{"compound": "baddeleyite-type hafnia", "system": "La_Hf–Zr_Hf complex, charge +1, spin 1, about C1 symmetry, nucleus: O with 1 Zr at 2.05 Å, 1 Hf at 2.22 Å, 1 O at 2.29 Å and 1 La at 2.34 Å, with the most spin", "method": "HSE06", "local p-channel spin population (PAW-sphere projection) [electrons]": 0.426}